Simulation summary

Si–O bond scission in Si(OSiH3)(OH)2-OH, a molecular model of SiO2, via acidic hydrolysis with H3O⁺ in water, associative pathway, 3 additional explicit waters, etchant concentration 1 mol/L; r2SCAN-D4/SMD//B3LYP-D4 (remark: this method missed its lab check; probably too high, as the hydronium must stay beside the bond); complexation free energy at 25 °C (reactant complex minus separated reactants) 21.7 kJ/mol; ΔG‡(TS1) vs. separated reactants (Si–O formation + H transfer, 25 °C) 64.5 kJ/mol; Gibbs free energy of the intermediate (adduct) relative to the separated reactants at 25 °C 61.3 kJ/mol; G_rel of transition state 2 (H transfer and Si–O bond rupture, 25 °C, zero at the isolated reactants) 66.2 kJ/mol; ΔG(separated reactants → product complex) at 25 °C 23.2 kJ/mol
Si-Si bond cleavage in Si(OH)3-SiF3 (a cluster model of silicon) by F⁻ in aqueous solution, associative pathway, 3 additional explicit waters, etchant concentration 1 mol/L; ωB97M-V/SMD//B3LYP-D4 (remark: this method missed its lab check); complexation free energy at 25 °C (reactant complex minus separated reactants) 4.8 kJ/mol; Gibbs free energy of the first transition state (Si-F bond formation) relative to the separated reactants at 25 °C 22.7 kJ/mol; G(first intermediate, adduct) − G(separated reactants) at 25 °C -17.3 kJ/mol; free energy of the second transition state (Si–Si bond breaking) with respect to the isolated reactants at 25 °C -0.5 kJ/mol; relative Gibbs energy ΔG of INT2 (bond cleaved, incoming group bound to the central atom, 25 °C, separated reactants as zero) -35.8 kJ/mol; ΔG‡ of TS3 for Si–O formation with H transfer at 25 °C, measured from the separated reactants -21.6 kJ/mol